Computed values

Zr_Mo–H_ad complex in free-standing monolayer 2H-MoS$_2$; DFT-HSE06 (remark: the same atoms are lower as another defect; such sites, shapes and spins missed their lab check); d$_{min}$(Zr–S) in charge state 0: 2.48 Å; Bader charge on Zr (q = 0): 1.90 e; d$_{min}$(H–S) in charge state 0: 1.35 Å; height of the H atom above the outermost atomic plane (q = 0): 1.27 Å; Bader charge on H (q = 0): 0.08 e; spin magnetic moment per supercell, charge state -1: 0.0 μ_B